compound & symmetry & case & measured & method & remark & result \\
\hline
Sn2GeSiO8 & Cmmm & +3% biaxial strain in the (001) plane & - & HSE06 & - & calculated minimum direct energy gap 2.525 eV \\
Ca1 Co1 Ni1 Sb2 & No. 119 & - & - & r2SCAN & - & magnetic moment per atom 0.30 Bohr magnetons per atom \\
3C-carborundum & No. 216 & - & shear modulus 168 GPa (β, ZnS type), Young's modulus 490 GPa (β, polycrystal, CVD material), Poisson's ratio 0.16 (β, cubic, polycrystal, CVD material), microindentation hardness 25.5 GPa (β), longitudinal speed of sound 11.2 km/s (cubic) & PET-OMAD-S (machine-learned potential) & - & G_Hill 173.5 GPa; Young's modulus (Voigt–Reuss–Hill average) 409.3 GPa; energy relative to the P63mc phase -1.54 meV atom⁻¹; polycrystalline Poisson's ratio ν (Hill average) 0.179; empirical Vickers hardness estimate 26.20 GPa; polycrystalline longitudinal sound velocity 11.75 km/s \\
ordered Hf₀.₅Zr₀.₅O₂ & No. 4 & +3.6% biaxial strain in (010), no Poisson relaxation & - & optB88-vdW & - & calculated minimum direct energy gap 3.764 eV \\
Bi1 Sb1 Se3 & No. 12 & - & - & LDA & - & cell volume per atom 26.1 A^3/atom \\
Bi3 S3 Sb1 Te3 & - & 2D sheet, +2% in-plane biaxial strain & - & PBE+D3 & doubtful & direction-averaged hole mass m_h (harmonic mean) 1.157 m_0 \\
ordered Ga₂S₁.₅Te₁.₅ & No. 12 & - & - & r²SCAN+rVV10 & - & enthalpy of formation -0.40 eV atom⁻¹ \\
Fe3 Ni3 Pt2 & No. 47 & - & - & PBE & - & magnetic moment per atom 1.39 Bohr magnetons per atom \\
AgCu2AuSn2 & I4mm & at 3 GPa & - & PBE & - & density of states N(E) averaged over approximately E_F ± 0.2 eV 0.326 states/eV per atom \\
chromium(III) oxide chloride & - & 2D sheet, +2.4% in-plane biaxial strain & - & HSE06 & - & largest atomic spin magnetic moment 2.945 μB \\
C1 Pb1 Sn1 Ta1 & No. 160 & - & - & rVV10 & - & density of states N(E) averaged over approximately E_F ± 0.2 eV 0.484 states/eV per atom; Fermi-surface average of v_F 6.416 10⁵ m/s \\
Al1 As2 Ga4 In1 P4 & No. 8 & biaxially strained by +2% in the (100) plane & - & r2SCAN & - & calculated minimum direct energy gap 1.410 eV \\
Cu2 F18 Li4 Mn3 & No. 5 & - & - & PBE+U & - & lattice constant a 15.05 Å; unit-cell parameter b 8.948 Å; c-axis length 4.697 Å; conventional unit cell angle β 92.90 ° \\
TaV2W3 & Cmmm & - & - & PBEsol & - & enthalpy of formation -0.05 eV atom⁻¹ \\
iron monoselenide & No. 225 & external pressure of 3 GPa & - & r2SCAN & - & density of states N(E) averaged over approximately E_F ± 0.2 eV 1.523 states/eV per atom; Fermi-surface average of v_F 2.064 10⁵ m/s; near-E_F spin polarization -74.19 %; largest atomic spin magnetic moment 3.531 μB \\
Co1 Si2 V1 & No. 123 & - & - & r2SCAN & - & density of states N(E) averaged over approximately E_F ± 0.2 eV 0.742 states/eV per atom; Fermi-surface average of v_F 2.391 10⁵ m/s \\